DFT (PBEsol) gives ordered K2Si0.5Ge0.5As2 [I222, no. 23] a hole effective mass (harmonic mean over directions) of 0.868 m0, a Hill shear modulus of 10.44 GPa, a VRH Young's modulus of 27.11 GPa, a highest phonon frequency at q = 0 for the cell used in the calculation of 375.4 1/cm, an energy relative to the composition-weighted average of K2SiAs2 and K2GeAs2 in their Ibam forms of 0.998 meV per atom and a Poisson's ratio (Hill) of 0.298.